Ag2ScGaSe4 (I-4) by r2SCAN+rVV10 -> root-mean-square displacement of Ag along one axis at 298 K 0.228 Å, root-mean-square displacement of Sc along one axis at 298 K 0.140 Å, root-mean-square displacement of Ga along one axis at 298 K 0.138 Å, root-mean-square displacement of Se along one axis at 298 K 0.159 Å
C4H4O4N2 (P2_1/c) by r2SCAN+rVV10 -> root-mean-square displacement of C along one axis at 298 K 0.156 Å, root-mean-square displacement of H along one axis at 298 K 0.216 Å, root-mean-square displacement of O along one axis at 298 K 0.215 Å, root-mean-square displacement of N along one axis at 298 K 0.172 Å
Na4OsH6 (R-3c) by DFT (r2SCAN) -> root-mean-square displacement of Na along one axis at 298 K 0.154 Å, root-mean-square displacement of Os along one axis at 298 K 0.098 Å, root-mean-square displacement of H along one axis at 298 K 0.177 Å
Ag2Al2TeSe3 (C2) by r2SCAN+rVV10 -> root-mean-square displacement of Ag along one axis at 298 K 0.182 Å, root-mean-square displacement of Al along one axis at 298 K 0.114 Å, root-mean-square displacement of Te along one axis at 298 K 0.126 Å, root-mean-square displacement of Se along one axis at 298 K 0.125 Å
MnAsO4·H2O (C2/c) by r2SCAN+U -> root-mean-square displacement of Mn along one axis at 298 K 0.078 Å, root-mean-square displacement of H along one axis at 298 K 0.155 Å, root-mean-square displacement of As along one axis at 298 K 0.073 Å, root-mean-square displacement of O along one axis at 298 K 0.100 Å
Ba2InAlTe5 (Cmc2_1) by r2SCAN+rVV10 -> root-mean-square displacement of Ba along one axis at 298 K 0.122 Å, root-mean-square displacement of In along one axis at 298 K 0.132 Å, root-mean-square displacement of Al along one axis at 298 K 0.118 Å, root-mean-square displacement of Te along one axis at 298 K 0.123 Å
Ca2GaSbSe5 (Cmc2_1) by r2SCAN+rVV10 -> root-mean-square displacement of Ca along one axis at 298 K 0.126 Å, root-mean-square displacement of Ga along one axis at 298 K 0.101 Å, root-mean-square displacement of Sb along one axis at 298 K 0.104 Å, root-mean-square displacement of Se along one axis at 298 K 0.106 Å
AgMg3(CO3)4 (C2) by DFT (r2SCAN) -> root-mean-square displacement of Ag along one axis at 298 K 0.092 Å, root-mean-square displacement of Mg along one axis at 298 K 0.077 Å, root-mean-square displacement of C along one axis at 298 K 0.074 Å, root-mean-square displacement of O along one axis at 298 K 0.092 Å
CsSmSiS4 (P2_12_12_1) by r2SCAN+rVV10 -> root-mean-square displacement of Cs along one axis at 298 K 0.162 Å, root-mean-square displacement of Sm along one axis at 298 K 0.103 Å, root-mean-square displacement of Si along one axis at 298 K 0.101 Å, root-mean-square displacement of S along one axis at 298 K 0.113 Å
MgCd4S5 (I-4) by r2SCAN+rVV10 -> root-mean-square displacement of Mg along one axis at 298 K 0.120 Å, root-mean-square displacement of Cd along one axis at 298 K 0.133 Å, root-mean-square displacement of S along one axis at 298 K 0.118 Å
CdGa4As4Se (R3m) by DFT (r2SCAN) -> root-mean-square displacement of Cd along one axis at 298 K 0.132 Å, root-mean-square displacement of Ga along one axis at 298 K 0.097 Å, root-mean-square displacement of As along one axis at 298 K 0.091 Å, root-mean-square displacement of Se along one axis at 298 K 0.113 Å
RuIrF6 (P312) by DFT (r2SCAN) -> root-mean-square displacement of Ru along one axis at 298 K 0.066 Å, root-mean-square displacement of Ir along one axis at 298 K 0.064 Å, root-mean-square displacement of F along one axis at 298 K 0.099 Å
K2Pd3Se4 (Fddd) by r2SCAN+rVV10 -> root-mean-square displacement of Pd along one axis at 298 K 0.123 Å, root-mean-square displacement of Se along one axis at 298 K 0.131 Å
SrAg2SnSe2S2 (C2) by r2SCAN+rVV10 -> root-mean-square displacement of Ag along one axis at 298 K 0.166 Å, root-mean-square displacement of Sr along one axis at 298 K 0.141 Å, root-mean-square displacement of Sn along one axis at 298 K 0.109 Å, root-mean-square displacement of Se along one axis at 298 K 0.122 Å, root-mean-square displacement of S along one axis at 298 K 0.127 Å
alpha-AgVO3 (C2/c) by DFT (r2SCAN) -> root-mean-square displacement of Ag along one axis at 298 K 0.167 Å, root-mean-square displacement of V along one axis at 298 K 0.132 Å, root-mean-square displacement of O along one axis at 298 K 0.163 Å
Ag2HgSiSe2S2 (C2) by DFT (r2SCAN) -> root-mean-square displacement of Ag along one axis at 298 K 0.234 Å, root-mean-square displacement of Hg along one axis at 298 K 0.192 Å, root-mean-square displacement of Si along one axis at 298 K 0.108 Å, root-mean-square displacement of Se along one axis at 298 K 0.152 Å, root-mean-square displacement of S along one axis at 298 K 0.139 Å
Rb3UF7 (Cm) by r2SCAN+U -> root-mean-square displacement of Rb along one axis at 298 K 0.154 Å, root-mean-square displacement of U along one axis at 298 K 0.119 Å, root-mean-square displacement of F along one axis at 298 K 0.169 Å
Ag3SbSe2S2 (C2) by r2SCAN+rVV10 -> root-mean-square displacement of Ag along one axis at 298 K 0.178 Å, root-mean-square displacement of Sb along one axis at 298 K 0.116 Å, root-mean-square displacement of Se along one axis at 298 K 0.142 Å, root-mean-square displacement of S along one axis at 298 K 0.136 Å
BaVS3 (barium vanadium sulfide) (Cc) by DFT (r2SCAN) -> root-mean-square displacement of Ba along one axis at 298 K 0.125 Å, root-mean-square displacement of V along one axis at 298 K 0.093 Å, root-mean-square displacement of S along one axis at 298 K 0.115 Å
Ga2TeSeS (Cc) by r2SCAN+rVV10 -> root-mean-square displacement of Ga along one axis at 298 K 0.110 Å, root-mean-square displacement of Se along one axis at 298 K 0.136 Å, root-mean-square displacement of S along one axis at 298 K 0.107 Å
MgMnTe2 (P-4m2) by r2SCAN+rVV10 -> root-mean-square displacement of Mg along one axis at 298 K 0.150 Å, root-mean-square displacement of Mn along one axis at 298 K 0.146 Å, root-mean-square displacement of Te along one axis at 298 K 0.138 Å
Mn2WSe4 (P1) by DFT (r2SCAN) -> root-mean-square displacement of Mn along one axis at 298 K 0.096 Å, root-mean-square displacement of W along one axis at 298 K 0.082 Å, root-mean-square displacement of Se along one axis at 298 K 0.097 Å
α-mercury sulfide by r2SCAN+rVV10 -> root-mean-square displacement of Hg along one axis at 298 K 0.138 Å, root-mean-square displacement of S along one axis at 298 K 0.125 Å
AsP5 (Cm) by r2SCAN+rVV10 -> root-mean-square displacement of As along one axis at 298 K 0.101 Å, root-mean-square displacement of P along one axis at 298 K 0.103 Å
monoclinic gallium(III) sulfide (Cc) by DFT (r2SCAN) -> root-mean-square displacement of Ga along one axis at 298 K 0.098 Å, root-mean-square displacement of S along one axis at 298 K 0.102 Å
BaSi7P10 (P1) by DFT (r2SCAN) -> root-mean-square displacement of Ba along one axis at 298 K 0.120 Å, root-mean-square displacement of Si along one axis at 298 K 0.081 Å, root-mean-square displacement of P along one axis at 298 K 0.085 Å
BSeF (P3m1) by r2SCAN+rVV10 -> root-mean-square displacement of B along one axis at 298 K 0.110 Å, root-mean-square displacement of Se along one axis at 298 K 0.107 Å, root-mean-square displacement of F along one axis at 298 K 0.153 Å
LaIrP (I4_1md) by DFT (r2SCAN) -> root-mean-square displacement of La along one axis at 298 K 0.083 Å, root-mean-square displacement of Ir along one axis at 298 K 0.082 Å, root-mean-square displacement of P along one axis at 298 K 0.084 Å
SrCaN4 (C2) by DFT (r2SCAN) -> root-mean-square displacement of Sr along one axis at 298 K 0.083 Å, root-mean-square displacement of Ca along one axis at 298 K 0.092 Å, root-mean-square displacement of N along one axis at 298 K 0.096 Å
Li2ZnGeSe4 (Pc) by DFT (r2SCAN) -> root-mean-square displacement of Li along one axis at 298 K 0.156 Å, root-mean-square displacement of Zn along one axis at 298 K 0.125 Å, root-mean-square displacement of Ge along one axis at 298 K 0.103 Å, root-mean-square displacement of Se along one axis at 298 K 0.117 Å
Li7TaO6 (R3) by DFT (r2SCAN) -> root-mean-square displacement of Li along one axis at 298 K 0.106 Å, root-mean-square displacement of Ta along one axis at 298 K 0.060 Å, root-mean-square displacement of O along one axis at 298 K 0.079 Å
LaAuOTe (Cmme) by DFT (r2SCAN) -> root-mean-square displacement of La along one axis at 298 K 0.080 Å, root-mean-square displacement of Au along one axis at 298 K 0.143 Å, root-mean-square displacement of O along one axis at 298 K 0.088 Å, root-mean-square displacement of Te along one axis at 298 K 0.100 Å